Computed values

RbWOBr4 (space group C2/m)
functional: r2SCAN+U+rVV10
theoretical layer band gap: 1.48 eV
theoretical layer least direct gap: 1.61 eV
theoretical layer band gap with spin-orbit coupling: 1.42 eV

C22H14 (space group P2_1), N-for-C substitution, Wyckoff position 2a (0.4, 0.46, 0.58)
functional: r2SCAN+rVV10 with HSE06 band edges
unpaired electrons (charge +1): 0.00
unpaired electrons (charge 0): 1

orthorhombic-I ZrO2 (space group Pbca), C on O's site, site 8c at 0.0 0.02 0.74
functional: r2SCAN with HSE06 band edges
unpaired electrons (charge +4): 0.00
unpaired electrons (charge +3): 1
unpaired electrons (charge +2): 0.00
unpaired electrons (charge 0): 0.00
unpaired electrons (charge -1): 1
unpaired electrons (charge -2): 0.00

SrRh2O4(001) slab (space group Pmmn), half a plane of Rh termination above Sr
functional: DFT-r2SCAN
tensile surface stress averaged over directions: -0.2 N/m

brucite Mg(OH)2 (space group P-3m1), neutral Mg vacancy, Mg-rich
functional: r2SCAN+rVV10
defect formation energy: 9.44 eV

Na2UO4 (space group Pbam), (110) surface, ending in Na over O
functional: DFT-r2SCAN
surface energy: 0.49 J/m2

V3Sn(100) slab (space group Pm-3n), half a plane of V termination above V2Sn
functional: DFT-r2SCAN
surface energy: 1.94 J/m2

La4Bi2O9 (space group P1), O vacancy, site 1a at 0.17 0.6 0.58, in the growth that favours it most
functional: r2SCAN with HSE06 band edges
formation energy with Fermi level at valence band top (charge +2): -2.84 eV
formation energy with Fermi level at valence band top (charge +1): -0.29 eV
formation energy with Fermi level at valence band top (charge -1): 4.99 eV
formation energy with Fermi level at valence band top (charge -2): 7.55 eV

Te2O3F2 (space group P-1), S-for-F substitution, 2i position, fractional coordinates 0.18, 0.46, 0.71
functional: r2SCAN+rVV10 with HSE06 band edges
remark: further charges may be stable
unpaired electrons (charge +3): 0.00
unpaired electrons (charge +1): 0.00
unpaired electrons (charge 0): 1
unpaired electrons (charge -1): 0.00

Ni3Bi2S2 (space group C2/m), (111) surface, ending in half a plane of Ni over S
functional: DFT-r2SCAN
outer atoms move out from slab middle (Ni): -0.51 Å

Bi2GeSe4(0001) slab (space group R-3m), Se termination above Bi, from the bulk band edges
functional: DFT-HSE06
ionization energy: 5.68 eV

Ba3BiP (space group Pnma), neutral P vacancy, P-rich
functional: r2SCAN+rVV10
unrelaxed formation energy: 3.35 eV

Ba3In2O6 (space group I4/mmm), Ba_i migration, ion charge: 2, path: the easiest
functional: r2SCAN on a learned potential's paths
migration barrier: 0.71 eV

Fe2Al3Si(110) slab (space group Fd-3m), Fe termination above 2 Al
functional: DFT-r2SCAN
work function: 4.27 eV

α-quartz SiO2 (space group P3_221), complex of a Zr-for-Si substitution and a Ga-for-Si substitution
functional: DFT-HSE06
remark: the host may rearrange around Ga_Si–Zr_Si(+1)
transition level above valence band (+1/0): 0.29 eV
transition level below conduction band (+1/0): 7.50 eV

Sm2O2(CN2) (space group P-3m1), Cl-for-O substitution, at the defect's most favorable μ limit
functional: r2SCAN with HSE06 band edges
remark: further charges may be stable
formation energy with Fermi level in mid gap: 2.17 eV

Nb9O21(PO4) (space group I-4), (100) surface, ending in half a plane of O over NbO2, from the bulk band edges
functional: DFT-r2SCAN
ionization energy: 7.67 eV

β-Ga2O3, complex of an O self-interstitial and a Ti-for-Ga substitution
functional: DFT-HSE06
net spin moment (charge +2): 1 μB
net spin moment (charge +1): 0 μB
net spin moment (charge -1): 0 μB

ZnBeTe2 (space group Pmn21), F on Te's site, site 2a at 0 0.39 0.27
functional: r2SCAN+rVV10 with HSE06 band edges
zero phonon line (hole capture at charge 0): 1.61 eV
relaxation energy (hole capture at charge 0): 0.82 eV
mean phonon energy (hole capture at charge 0): 18 meV
lower bound on the Huang Rhys factor (hole capture at charge 0): 45.7
classical barrier to nonradiative capture (hole capture at charge 0): 0.19 eV
emission peak if radiative (hole capture at charge 0): 0.79 eV

Sr2CaO3 (space group P-3m1), Li on Ca's site
functional: r2SCAN with HSE06 band edges
emission width at 300 K (electron capture at charge 0): 0.57 eV

rock-salt MgO, complex of a N-for-O substitution and a N-for-O substitution
functional: DFT-HSE06
remark: N_O–N_O(+4) may not be converged
net spin moment (charge +4): 0 μB

K6Si2O7 (space group P2_1/c), K monovacancy, reduced coordinates (0.47, 0.15, 0.09), position 4e
functional: r2SCAN with HSE06 band edges
remark: further charges may be stable
zero phonon line (electron capture at charge 0): 3.68 eV
relaxation energy (electron capture at charge 0): 1.26 eV
mean phonon energy (electron capture at charge 0): 65 meV
lower bound on the Huang Rhys factor (electron capture at charge 0): 19.4
classical barrier to nonradiative capture (electron capture at charge 0): 1.16 eV
emission peak if radiative (electron capture at charge 0): 2.42 eV

zinc-blende ZnSe (space group F-43m), Li on Zn's site next to N on Se's site
functional: DFT-r2SCAN
remark: the host may rearrange around Li_Zn–N_Se(+1)
transition level above valence band (+1/-1): -0.28 eV

BaCuSi2P3 (space group P21/m), C on P's site, site 2e at 0.91 0.25 0.37
functional: r2SCAN with HSE06 band edges
transition level above valence band (0/-1): 0.03 eV
transition level below conduction band (0/-1): 1.10 eV

TaS2 (space group P-3m1)
functional: r2SCAN+rVV10
theoretical layer band gap: 0.00 eV

Zr2Se0.25S0.75 (space group Pnnm), disordered solid solution
functional: DFT-r2SCAN
mixing energy: 6.8 meV/atom
interaction parameter: 0.109 eV per shared site
density: 6.57 g/cm³
volume above Vegard's law: 0.1 %

Cd3TeS2 (space group Fdd2)
functional: r2SCAN+rVV10
volume: 27.9 Å³/atom

Nb3Si2 (space group P4/mbm), (110) surface, ending in half a plane of Si over Nb2Si2
functional: DFT-r2SCAN
work function: 4.72 eV

CaF2-type CoSi2(110) slab, CoSi2 termination above CoSi2
functional: DFT-r2SCAN
outer atoms move out from slab middle (Si): -0.07 Å
outer atoms move out from slab middle (Co): 0.02 Å

olivine-type Mg2SnS4, Mg monovacancy, Wyckoff 4c, x = 0.23, y = 0.25, z = 0.5
functional: r2SCAN with HSE06 band edges
remark: further charges may be stable
transition level above valence band (+4/+2): 0.26 eV
transition level below conduction band (+4/+2): 2.98 eV
transition level above valence band (+2/0): 0.83 eV
transition level below conduction band (+2/0): 2.41 eV
transition level above valence band (0/-2): 1.33 eV
transition level below conduction band (0/-2): 1.91 eV

MgSnN2 (space group Pna21), Sb on Sn's site
functional: DFT-HSE06
transition level above valence band (+1/0): 2.24 eV
transition level below conduction band (+1/0): 0.03 eV

Mg2VO3(10-12) slab (space group P-3m1), Mg2VO3 termination above Mg2VO3
functional: r2SCAN+U
surface energy: 1.19 J/m2